Computed values

Calculations on the Ir(C2H4)2Cp/H$_{2}$ thermal ALD process for Ir on Ir(111) (doses: 10 Pa for 2 s then 100 Pa for 10 s, with 5 s purges) with a mean-field microkinetic model on r2SCAN+rVV10//rev-vdW-DF2 (worse than guessing on published processes) (remark: this model missed its lab check; the model has no sink for the precursor's carbon, so any that stays limits growth; self-limited growth) yield a net Ir deposition per ALD cycle at 400 °C of 1.8 atoms/nm². Calculations on a near-interface carbon interstitial in SiO$_{2}$/4H-SiC(1$\bar{1}$00) (5.1 Å into the amorphous SiO2 from interface 2, bonded to 1 O + 1 Si at charge +2, bonded to 1 O + 2 Si at charge -2) with DFT-HSE06 (remark: one site in one model) yield a net magnetic moment (spin only) in charge state 0 of 0.00 μB, a minimum bond length at the C atom (C–O bond), charge state 0 of 1.214 Å and a partial charge of the carbon atom from intrinsic atomic orbitals, charge state 0 of -0.18 e. With r2SCAN+rVV10, we obtain for the reaction Te-O + H2O → Te-OH + H-O of one molecule with one Te-O bond in non-crystalline TeO$_{2}$ (at one 2.13 Å bond picked as typical, with the attacked Te bonded to 4 O, and the leaving O to 2 Te at an angle of 132° to the bond) (remark: this method missed its lab check on reaction energies; a learned potential made the glass; other bonds change too) an energy change on reaction, starting from the free gas and the gas-free glass (negative when favoured) of -0.09 eV. With r2SCAN on r2SCAN+rVV10 geometries, we obtain for reacted TaCl5 (split into Cl4Ta (on Al and N) and Cl (on Al)) on bare AlN(10-10) (coverage 1.08 per nm²) (remark: other products may be lower) a ΔE$_{vac}$ relative to the adsorbate-free surface of 0.97 eV. Calculations on an intermediate of the gas-phase oxidative addition Ni(CO)3 + HBr → NiHBr(CO)3 (singlet, with both the old and the new bonds) with ωB97X-D3(BJ) yield a length of the Br–H bond that is cleaved in the reaction of 1.46 Å, a Br-H Mayer bond order (bond broken by the reaction) of 0.83, a r_Ni–Br (bond formed during the reaction) of 2.71 Å, a Ni-Br Mayer bond order (bond formed by the reaction) of 0.28, a r_Ni–H (bond formed during the reaction) of 1.93 Å and a Ni-H Mayer bond order (bond formed by the reaction) of 0.12. Calculations on the reaction Si2Cl6* → SiCl2SiCl3* + Cl* on Si-terminated TaSi2(10-12) precovered with 2.6 N(CH3)2 per nm² (1.53 nm² cell) with optB88-vdW//rev-vdW-DF2 (remark: the same calculation in rev-vdW-DF2 missed its lab check on clean surfaces' barriers) yield a reaction barrier measured from the adsorbed reactant of 1.15 eV, a transition-state energy relative to the gas-phase reactant of 0.22 eV and a difference in gas-referenced transition-state energy between the covered and clean surfaces (covered − clean) of 0.53 eV. With r2SCAN ΔSCF on r2SCAN+rVV10 geometries, we obtain for a C atom (bonded to 3 H and N; one of 4 alike) of intact adsorbed SiH2(NMe2)2 on clean Mo(110) (coverage 0.89 per nm²) (remark: not checked against measurements) a core-level C 1s binding-energy shift (relative to C bonded to 3 H and N in gaseous SiH2(NMe2)2, after adding the adsorbate-free surface's work function) of -0.81 eV, an initial-state part of the C 1s shift (relative to C bonded to 3 H and N in gaseous SiH2(NMe2)2, after adding the adsorbate-free surface's work function) of 0.95 eV and a final-state (screening) part of the C 1s shift (relative to C bonded to 3 H and N in gaseous SiH2(NMe2)2, after adding the adsorbate-free surface's work function) of -1.76 eV. With optB88-vdW on rev-vdW-DF2 geometries, we obtain for an ordered monolayer of the alkene C8H3F5 (Ge-H* + R-CH=CH2 → Ge-CH2CH2R*, R = pentafluorophenyl) on Ge(100)-(2×1), with one H on each dimer atom (3.13 molecules per nm², 2 per cell) (remark: not checked against measurements) an energy change per molecule on reaction of the gas with the uncoated surface (negative if energy is released) of -1.78 eV. Calculations on the complex formed by yttrium replacing aluminum and a hydrogen interstitial defect (Y$_{Al}$–H$_{i}$) in sapphire (alumina) (charge 0, spin 1/2, about C1 symmetry, nucleus: O with 4 Al at 1.86 to 1.98 Å and 1 H at 2.01 Å, 2.01 Å from the atom with the most spin) with PBEsol on HSE06 geometries (remark: this charge is never the stable one) yield a ¹⁷O isotropic hyperfine coupling constant of -40.1 MHz, a ¹⁷O dipolar hyperfine coupling T (A∥ = a$_{iso}$ + 2T) of -10.4 MHz, an eQV_zz/h at the ¹⁷O nucleus of 2.11 MHz and a spin-up minus spin-down electron count in the atom's Voronoi cell of 0.060 electrons. Calculations on the reaction Cu(C2H5)* → Cu* + C2H5* on Al/Cu-terminated θ-CuAl2(101) with harmonic transition-state theory on rev-vdW-DF2 (remark: this method missed its lab check on barriers) yield a log10 k$_{f}$(200 °C) in s⁻¹ of 12.4, a log10 k$_{f}$(300 °C) in s⁻¹ of 12.4, a log10 k$_{f}$(400 °C) in s⁻¹ of 12.4 and a common logarithm of the rate constant of the back reaction in s⁻¹ per site, at 300 °C and unit coverages of 10.0. Calculations on a neutral P atom on N's site in hydrogen-covered GaN(0001) (H on three top atoms in four, 1.05 nm² cell) with ωB97M-V//r2SCAN+rVV10 (remark: r2SCAN+rVV10 missed its lab check) yield an E(layer 2) − E(layer 6) of -1.24 eV. With LAK on r2SCAN geometries, we obtain for an In atom (bonded to 6 O at 2.17 to 2.29 Å) in amorphous In-Zn mixed oxide with a molar In-to-Zn ratio of 1:5 (defect-free, quenched sample 4) (remark: such values missed their lab check, which had only other elements; a learned potential made the glass) a nuclear quadrupole interaction constant C_Q(¹¹⁵In) of 117 MHz. Calculations on a silicon vacancy close to the Si(001)/Al$_{2}$O$_{3}$ interface (3.0 Å into the Si from interface 2, the lower (001) face of Si against Al2O3, at a site bonded to 4 Si) with DFT-r2SCAN (remark: one site in one model; includes a wider rearrangement of the stack; the same calculation in HSE06 missed its lab check) yield a defect level (-1/-2) above E$_{V}$ of silicon of 0.60 eV. Calculations on a struck As lattice atom in aluminum arsenide (F$\bar{4}$3m, no. 216) (bonded to 4 Al, 144-atom cell at 0 K, kicked about 3° off [100], 52° from pointing at a bonded neighbour, on a line that passes 1.9 Å from the Al atom 4.3 Å ahead) with r2SCAN molecular dynamics (remark: not checked against measurements) yield a stored energy of the relaxed damage for a recoil energy of 13.1 eV of 5.72 eV and a stored energy of the relaxed damage for a recoil energy of 14.3 eV of 7.82 eV. Calculations on diffusion of the Al vacancy along the coincidence interface of Al-terminated θ-CuAl2(001) with N-terminated WC-type TaN(0001) (matched at 3:15 surface cells, rotated by 15°, TaN strained by 0.1% and -3.7%) with RPBE (remark: the same calculation in r2SCAN missed its lab check; an idealized interface) yield a migration barrier along [010] of 1.28 eV, a migration barrier along [$\bar{1}$00] of 1.28 eV, a lowest-direction migration energy relative to bulk of 0.77 eV and a migration barrier in the easiest direction minus the bulk's, plus the segregation energy of -0.34 eV. With HSE06 on r2SCAN geometries, we obtain for a Zn atom (bonded to 4 O; 2.48 Å from the defect) at interstitial H (charge -1; as a hydroxyl; nearest metals Zn at 2.3 Å, Zn at 2.4 Å, Zn at 2.5 Å, Zn at 2.5 Å and Zn at 2.5 Å) in amorphous In-Zn mixed oxide with a molar In-to-Zn ratio of 1:3 (remark: such values missed their lab check; a learned potential made the glass; it may ionize in a larger cell; metals trap two of the electrons, and in HSE06 such forms are almost never as stable as charge +1) a C_Q (e²qQ/h) of ⁶⁷Zn of 18.5 MHz. With DFT-r2SCAN, we obtain for substitutional As on the Ga site near the interface of HfO$_{2}$ on GaAs(110) (1.1 Å into the GaAs from interface 2, the lower (110) face of GaAs against HfO2, at a site bonded to 3 As + 1 O, Fermi level at the VBM of GaAs, against grey As and α-Ga) (remark: one site in one model; includes a wider rearrangement of the stack; not converged with the cell's size; not checked against measurements) a ΔH$_{f}$ (q = -1) of 2.94 eV. With r2SCAN+rVV10//rev-vdW-DF2, we obtain for the dissociation of adsorbed CF into C and F adatoms on Ru(0001) with 5.9 preadsorbed I atoms per nm² (1.02 nm² cell) (remark: the same calculation in rev-vdW-DF2 missed its lab check on clean surfaces' barriers) a reaction barrier measured from the adsorbed reactant of 1.11 eV, a reverse activation energy relative to the separately adsorbed products of 1.38 eV and a difference in gas-referenced transition-state energy between the covered and clean surfaces (covered − clean) of 0.63 eV. With r2SCAN with HSE06 band edges + a polaron self-interaction correction, we obtain for calcium replacing aluminum (Ca$_{Al}$) in Al3 Ga1 P4 (P$\bar{4}$3m, no. 215) (an ordered alloy) (remark: not converged with the cell's size; may be too deep; this method missed its lab check) a (-1/0) thermodynamic transition level above the valence band edge of 0.60 eV and a (-1/0) thermodynamic transition level below the conduction band edge of 1.71 eV. With DFT-r2SCAN, we obtain for interstitial F at the Frank partial of vacancy type in silicon (Fd$\bar{3}$m, no. 227) (Burgers vector 1/3⟨111⟩, line along ⟨110⟩, fault plane (111), core structure: 5/7 ring, with every atom fourfold, one defect per 15.4 Å of line) (remark: not checked against measurements) a +1/0 charge-state transition energy at the dislocation core, referenced to the bulk valence band edge of 0.50 eV and an ε(+1/-1) − E$_{VBM}$ in the bulk of 0.56 eV. Calculations on ruthenium replacing aluminum (Ru$_{Al}$) in Al1 In1 P2 (P$\bar{4}$m2, no. 115) (in the growth that favours it most, with chemical potentials relative to the elements of -0.72 eV for Ru and -0.82 eV for Al) with r2SCAN with HSE06 band edges (remark: not checked against measurements) yield a defect formation energy at the valence band maximum (q = -3) of 8.82 eV and a ΔH$_{f}$ (E$_{F}$ = E$_{VBM}$ + E$_{g}$/2) of 2.38 eV. Calculations on a germanium vacancy close to the Ge(001)/Al$_{2}$O$_{3}$ interface (7.6 Å into the Ge from interface 1, the upper (001) face of Ge against Al2O3, at a site bonded to 4 Ge) with TASK (remark: one site in one model; a nearby site is lower; a lower state of another sort isn't counted; not converged with the cell's size; the same calculation in HSE06 missed its lab check) yield a defect level (-2/-3) above E$_{V}$ of germanium of 0.59 eV. With DFT-HSE06, we obtain for the complex formed by gallium replacing zirconium and a fluorine interstitial defect (Ga$_{Zr}$–F$_{i}$) in baddeleyite (zirconia) (charge -1, spin 1/2, about C1 symmetry, nucleus: O with 1 O at 2.07 Å and 3 Zr at 2.22 to 2.27 Å, part of the defect and with the most spin) (remark: this charge is never the stable one) a smallest-magnitude principal value of the ¹⁷O hyperfine tensor of 44.0 MHz, a principal component of A(¹⁷O) with the second-largest magnitude of 44.6 MHz, a ¹⁷O HFC principal value A$_{ii}$ (greatest in magnitude) of -256 MHz and an A$_{iso}$^core(¹⁷O) of 87.4 MHz. With RPBE//r2SCAN+rVV10, we obtain for the etch step CF3I(g) → CF3 (on 2 Mg and 1 O) + I (on 2 Mg), with the surface's Mg-O parted (CF3I breaking its C-I bond) on clean MgO(100) (1.41 nm² cell) (remark: not checked against measurements) a ΔE$_{ads}$ prior to reaction (< 0 when bound) of 0.26 eV and a ΔE$_{rxn}$ from isolated reactants to product of -0.58 eV. With r2SCAN+rVV10, we obtain for sphalerite-type AlN with Li and P occupying 16.7% and 16.7% of the cation sublattice, respectively (stress-free, one quasi-random Al32Li8P8N48 cell) (remark: not checked against measurements) an a of 4.328 Å. With DFT-HSE06, we obtain for Tc on Ti's site in rutile TiO2 (P42/mnm) (net spin 2 μB at charge -1 and 3 μB at charge -2) (remark: depends on the cell's size; from an extrapolated curve; such values missed their lab check) a structural relaxation energy of the q = -2 state from the atomic positions of the q = -1 state of 0.75 eV and a mean number of phonons emitted (Huang–Rhys factor) on relaxing in charge state -2 from the charge -1 geometry of 20. Calculations on substitutional N on the O site near the interface of Al$_{2}$O$_{3}$ on GaN(0001) (1.1 Å into the amorphous Al2O3 from interface 2, the N face, (000-1), of GaN against Al2O3, at a site bonded to 3 Al) with DFT-HSE06 (remark: one site in one model) yield a net magnetic moment (spin only) in charge state 0 of 1 μB, a minimum bond length at the N atom (N–Al bond), charge state 0 of 1.848 Å, a partial charge of the nitrogen atom from intrinsic atomic orbitals, charge state 0 of -0.75 e and a Hirshfeld spin population of the most spin-polarized atom, N, charge state 0 of 0.72 μB. With DFT-HSE06, we obtain for titanium replacing zinc (Ti$_{Zn}$) in zinc-blende ZnS (F$\bar{4}$3m, no. 216) (in its lowest form at each charge) (remark: not checked against measurements) a formation energy relative to the unstrained crystal at -1.5% hydrostatic volume strain, charge +2, Fermi energy at the valence band edge of 95 meV, a formation energy relative to the unstrained crystal at +1.5% hydrostatic volume strain, charge +2, Fermi energy at the valence band edge of -94 meV, an E$_{f}$(ε) − E$_{f}$(0) for charge state q = +2 with E$_{F}$ at the VBM, biaxial strain ε = -2% in the (001) plane, most favorable orientation of 207 meV, an E$_{f}$(ε) − E$_{f}$(0) for charge state q = +2 with E$_{F}$ at the VBM, biaxial strain ε = +2% in the (001) plane, most favorable orientation of 76 meV, a change in defect formation energy at -1% strain under uniaxial stress along [110] for charge state +2, most favorable orientation, Fermi level at the VBM of 108 meV and a change in defect formation energy at +1% strain under uniaxial stress along [110] for charge state +2, most favorable orientation, Fermi level at the VBM of 23 meV. Calculations on the etch step (*O)Si(OH)3 + H2O(g) → *OH + Si(OH)4(g) (H2O breaking the last Si-O back bond, with a neighbouring group of the surface as the proton's relay; once the site has reacted with 2 H2O) on α-quartz SiO$_{2}$(10$\bar{1}$0) surface with 7.6 vicinal Si-OH groups per nm² (1.31 nm² cell) with r2SCAN+rVV10 yield a transition-state imaginary frequency ν‡ (lower limit) of 258 1/cm. With r2SCAN on r2SCAN+rVV10 geometries, we obtain for a C atom (bonded to 3 H and C; C-C 1.53 Å; one of 3 alike) of intact adsorbed W(NtBu)2(NMe2)2 on bare (0001)-oriented β-Si$_{3}$N$_{4}$ surface (coverage 0.67 per nm²) (remark: the surface is metastable, as it has a lower form; partly dissociated, with a bond stretched by over 18%) a Bader charge on C in the ground state of 0.05 e, a final-state Bader charge of C, including the core-hole charge of -1.10 e, a screening electrons gained by the adsorbate with the core hole (Bader count, which overstates charge transfer) of 0.18 and a CLS_max − CLS_min for C 1s over like atoms (initial state) of 0.41 eV. With r2SCAN+rVV10, we obtain for the oxygen vacancy with an added nitrogen atom near the interface of amorphous Al$_{2}$O$_{3}$ deposited on monolayer MoS$_{2}$ (1.5 Å into the amorphous Al2O3 from interface 1) (remark: one site in one model; includes a wider rearrangement of the stack; a lower structure may be missing; its depth differs with its charge; not checked against measurements) a binding energy of N relative to the free atom (positive = bound), Fermi energy at the valence band edge of monolayer MoS$_{2}$ of 1.69 eV. With DFT-r2SCAN, we obtain for an O atom (bonded to 1 In and 2 Ga; 3.74 Å from the defect) at interstitial H (charge -1; as H on metal; nearest metals Zn at 1.7 Å, In at 2.0 Å, Ga at 3.0 Å, In at 3.3 Å and Zn at 3.4 Å) in amorphous InGaZnO_x (In/Ga/Zn molar ratio 3/2/1) (remark: such values missed their lab check; a learned potential made the glass; usually not the lowest form at this charge; includes a lasting rearrangement of the glass) a NQCC C_Q for ¹⁷O of 4.03 MHz and an EFG asymmetry parameter η of 0.56.